C16H8N2 in P-1, triclinic was studied in r2SCAN+D3(BJ), where its average electron effective mass equals 2.13 m0.

Sc2FeZn4Ge2 in I4/mmm (spins ferromagnetic) was studied in DFT-LDA, where its DOS within ~0.4 eV of EF equals 0.509 states/eV per atom, its electron spin polarization in an energy window around EF equals -33.00 % and its maximum atom-resolved spin moment equals 2.354 Bohr magnetons.

FeCo2Al3 in I4/mmm, tetragonal was studied in r2SCAN+SOC (remark: doubtful: the average over energy may be far from the value at the Fermi level itself, and can even change the other way), where its DOS within ~0.4 eV of EF equals 0.537 states/eV per atom.

Within rev-vdW-DF2, Hf2Sn3Se10 in C2/m, monoclinic (-1.5% (001) biaxial strain) is found to have a cell volume per atom of 25 Å3/atom.

Within DFT (PBEsol), GaAl2PAs2 in Imm2, orthorhombic (-1% (100) biaxial strain) is found to have a computed direct band gap of 1.617 eV.

Within PET-OMat-S (machine-learned potential), Ag2Li2TiS4 in I-42m, tetragonal (uniaxially strained by -1% along [001]) is found to have a strain energy of 0.216 meV per atom and a uniaxial stress σ (positive in tension) of -0.313 GPa.

Within HSE06 hybrid DFT, TiTaNiSi5 in P4/mmm, tetragonal (remark: without LO-TO splitting) is found to have a maximum zone-center phonon frequency (no LO-TO splitting) of 377 1/cm.

Within DFT (PBEsol), Rb2MnI6 in Fm-3m, cubic is found to have a net magnetic moment μ of 0.3 μB per atom.